Computed values

- rutile SnO2 (space group P42/mnm), Au on Sn's site, charge 0, spin 1/2, about C2h symmetry, nucleus: O with 1 Au at 2.02 Å and 2 Sn at 2.09 Å, 2.02 Å from the atom with the most spin, mean of 2 alike: hybrid DFT (HSE06) ¹⁷O isotropic hyperfine coupling constant -16.8 MHz, A_dip(¹⁷O) (A∥ = A_iso + 2A_dip) -4.03 MHz, electric quadrupole interaction constant eQV_zz/h of O-17 9.28 MHz, η_Q 0.79, integrated spin magnetization in the atom's Voronoi volume 0.021 electrons, l = 0 projected spin population in the atom's PAW sphere 0.002 electrons
- baddeleyite (zirconium(IV) oxide), Ni-for-Zr substitution, charge 0, spin 1, about C1 symmetry, nucleus: O with 3 Zr at 2.05 to 2.20 Å, 4.08 Å from the atom with the most spin: hybrid DFT (HSE06) (remark: a lower, rearranged state exists) ¹⁷O isotropic hyperfine coupling constant -4.59 MHz, A_dip(¹⁷O) (A∥ = A_iso + 2A_dip) -3.66 MHz, integrated spin magnetization in the atom's Voronoi volume 0.039 electrons, l = 0 projected spin population in the atom's PAW sphere 0.001 electrons, site-projected net spin of p character (PAW sphere) 0.036 electrons
- monoclinic HfO2 (space group P21/c), Ba on Hf's site, charge -1, spin 1/2, about C1 symmetry, nucleus: O with 3 Hf at 2.05 to 2.12 Å, 2.66 Å from the atom with the most spin: r²SCAN on HSE06 geometries (remark: this charge is never the stable one; in a test radical the isotropic part was over 25% off the all-electron value) ¹⁷O isotropic hyperfine coupling constant -7.92 MHz, A_dip(¹⁷O) (A∥ = A_iso + 2A_dip) -5.05 MHz
- MgO (magnesium monoxide) (space group #225), Na–Ti complex (Na(Mg)–Ti(Mg)), charge -1, spin 1, about C2v symmetry, nucleus: O with 6 Mg at 2.10 to 2.11 Å, 4.69 Å from the atom with the most spin, mean of 4 alike: hybrid DFT (HSE06) ¹⁷O isotropic hyperfine coupling constant -0.38 MHz, A_dip(¹⁷O) (A∥ = A_iso + 2A_dip) -0.13 MHz, electric quadrupole interaction constant eQV_zz/h of O-17 0.05 MHz, integrated spin magnetization in the atom's Voronoi volume 0.001 electrons
- bixbyite diindium trioxide, Ga–N complex (Ga(In)–N(O)), charge +2, spin 1/2, on the In site with 6 O at a mean 2.19 Å, about C1 symmetry, nucleus: O with 1 N at 1.36 Å and 2 In at 2.26 to 2.34 Å, 1.36 Å from the atom with the most spin: DD-PBE0 on HSE06 geometries ¹⁷O isotropic hyperfine coupling constant -20.9 MHz, A_dip(¹⁷O) (A∥ = A_iso + 2A_dip) -38.3 MHz, electric quadrupole interaction constant eQV_zz/h of O-17 -11.4 MHz, integrated spin magnetization in the atom's Voronoi volume 0.213 electrons
- rutile TiO2 (space group P42/mnm), Pt on Ti's site, charge +2, spin 1, about C1 symmetry, nucleus: O with 3 Ti at 1.92 to 1.99 Å, 2.77 Å from the atom with the most spin, mean of 2 alike: hybrid DFT (HSE06) ¹⁷O isotropic hyperfine coupling constant -1.16 MHz, A_dip(¹⁷O) (A∥ = A_iso + 2A_dip) -1.55 MHz, integrated spin magnetization in the atom's Voronoi volume 0.016 electrons, site-projected net spin of p character (PAW sphere) 0.015 electrons
- hexagonal lanthanum sesquioxide (space group #164), Ge–Y complex (Ge(La)–Y(La)), charge 0, spin 1/2, about Cs symmetry, nucleus: O with 1 Ge at 1.93 Å and 3 La at 2.51 to 2.53 Å, 1.93 Å from the atom with the most spin, mean of 2 alike: r²SCAN on HSE06 geometries (remark: this charge is never the stable one; in a test radical the isotropic part was over 25% off the all-electron value) ¹⁷O isotropic hyperfine coupling constant -103 MHz, A_dip(¹⁷O) (A∥ = A_iso + 2A_dip) -19.6 MHz
- rutile germanium(IV) oxide (space group #136), Tc-for-Ge substitution, charge 0, spin 3/2, about D2h symmetry, nucleus: O with 3 Ge at 1.87 to 1.92 Å, 3.46 Å from the atom with the most spin, mean of 4 alike: DD-PBE0 on HSE06 geometries ¹⁷O isotropic hyperfine coupling constant -1.81 MHz, A_dip(¹⁷O) (A∥ = A_iso + 2A_dip) -0.30 MHz, electric quadrupole interaction constant eQV_zz/h of O-17 8.05 MHz, integrated spin magnetization in the atom's Voronoi volume 0.005 electrons
- HfZrO4 (hafnium zirconate) (space group #7), Sc–vacancy complex (Sc(Hf)–Va(O)), polar orthorhombic phase, Hf and Zr in alternate (001) planes, charge 0, spin 1/2, on the O site with 2 Hf and 1 Zr at a mean 2.11 Å, about C1 symmetry, nucleus: O with 2 Hf at 2.09 to 2.34 Å and 2 Zr at 2.18 to 2.22 Å, 2.22 Å from the atom with the most spin: PBEsol on HSE06 geometries ¹⁷O isotropic hyperfine coupling constant -9.42 MHz, A_dip(¹⁷O) (A∥ = A_iso + 2A_dip) -3.56 MHz, integrated spin magnetization in the atom's Voronoi volume 0.061 electrons
- alpha-quartz silicon(IV) oxide (space group #154), Cd-for-Si substitution, charge +2, spin 2, about C2 symmetry, nucleus: O with 2 Si at 1.59 to 1.64 Å, 2.48 Å from the atom with the most spin, mean of 2 alike: r²SCAN on HSE06 geometries (remark: a lower, rearranged state exists; the ground state is unsure; in a test radical the isotropic part was over 25% off the all-electron value) ¹⁷O isotropic hyperfine coupling constant -1.54 MHz, A_dip(¹⁷O) (A∥ = A_iso + 2A_dip) -3.67 MHz
- alpha-Al2O3 (space group R-3c), Hg on Al's site, charge +2, spin 1/2, about C1 symmetry, nucleus: O with 3 Al at 1.89 to 2.02 Å and 1 Hg at 2.00 Å, 2.82 Å from the atom with the most spin: r²SCAN on HSE06 geometries (remark: in a test radical the isotropic part was over 25% off the all-electron value) ¹⁷O isotropic hyperfine coupling constant -10.5 MHz, A_dip(¹⁷O) (A∥ = A_iso + 2A_dip) -7.53 MHz
- sinoite (disilicon dinitride oxide), Bi-for-Si substitution, charge -2, spin 1/2, about C1 symmetry, nucleus: O with 2 Si at 1.61 to 1.66 Å, 5.27 Å from the atom with the most spin: PBEsol on HSE06 geometries (remark: this charge is never the stable one) ¹⁷O isotropic hyperfine coupling constant -5.56 MHz, A_dip(¹⁷O) (A∥ = A_iso + 2A_dip) -1.21 MHz, electric quadrupole interaction constant eQV_zz/h of O-17 -4.61 MHz, integrated spin magnetization in the atom's Voronoi volume 0.009 electrons
- zircon-type ZrSiO4, H–H complex (H(i)–H(i)), charge -1, spin 1/2, about C1 symmetry, nucleus: O with 1 Si at 1.61 Å and 2 Zr at 2.18 to 2.19 Å, 2.19 Å from the atom with the most spin: DD-PBE0 on HSE06 geometries (remark: this charge is never the stable one) ¹⁷O isotropic hyperfine coupling constant 4.41 MHz, A_dip(¹⁷O) (A∥ = A_iso + 2A_dip) -1.61 MHz, electric quadrupole interaction constant eQV_zz/h of O-17 -2.81 MHz, integrated spin magnetization in the atom's Voronoi volume 0.032 electrons
- cubic yttrium sesquioxide (space group #206), Sn-for-Y substitution, charge -2, spin 1/2, on the Y site with 6 O at a mean 2.28 Å, about C3 symmetry, nucleus: O with 4 Y at 2.25 to 2.29 Å, 3.83 Å from the atom with the most spin, mean of 3 alike: r²SCAN on HSE06 geometries (remark: this charge is never the stable one; in a test radical the isotropic part was over 25% off the all-electron value) ¹⁷O isotropic hyperfine coupling constant -12.7 MHz, A_dip(¹⁷O) (A∥ = A_iso + 2A_dip) -3.04 MHz
- zircon-type hafnium(IV) silicate, P–Ti complex (P(Si)–Ti(Hf)), charge -1, spin 1, about Cs symmetry, nucleus: O with 1 P at 1.51 Å and 1 Hf at 2.13 Å, 2.73 Å from the atom with the most spin: PBEsol on HSE06 geometries ¹⁷O isotropic hyperfine coupling constant -16.5 MHz, A_dip(¹⁷O) (A∥ = A_iso + 2A_dip) -0.87 MHz, electric quadrupole interaction constant eQV_zz/h of O-17 -5.58 MHz, integrated spin magnetization in the atom's Voronoi volume 0.025 electrons
- beta-gallium sesquioxide, Be–Hf complex (Be(Ga)–Hf(Ga)), charge +1, spin 1/2, on the Ga site with 4 O at a mean 1.84 Å and the Ga site with 6 O at a mean 2.00 Å, about C1 symmetry, nucleus: O with 1 Be at 1.60 Å and 2 Ga at 1.83 to 1.94 Å, 2.66 Å from the atom with the most spin: DD-PBE0 on HSE06 geometries ¹⁷O isotropic hyperfine coupling constant -3.27 MHz, A_dip(¹⁷O) (A∥ = A_iso + 2A_dip) -4.12 MHz, electric quadrupole interaction constant eQV_zz/h of O-17 5.57 MHz, integrated spin magnetization in the atom's Voronoi volume 0.021 electrons
- wurtzite zinc monoxide, Ag–vacancy complex (Ag(Zn)–Va(Zn)), charge +1, spin 1, about C1 symmetry, nucleus: O with 3 Zn at 2.02 to 2.03 Å, 3.65 Å from the atom with the most spin: hybrid DFT (HSE06) (remark: the ground state is unsure) ¹⁷O isotropic hyperfine coupling constant -25.8 MHz, A_dip(¹⁷O) (A∥ = A_iso + 2A_dip) -61.9 MHz, electric quadrupole interaction constant eQV_zz/h of O-17 -13.1 MHz, η_Q 0.02, integrated spin magnetization in the atom's Voronoi volume 0.845 electrons, l = 0 projected spin population in the atom's PAW sphere 0.013 electrons